the (100) Al2Mn3B2 surface in Cmmm, no. 65 (film 5.7 angstroms in thickness) was studied in DFT (PBEsol) (remark: doubtful: the cells may differ in a second way, such as a distortion that only some of them made, so their differences needn't come from the stated change), where its E_surf equals 3.01 J/m^2.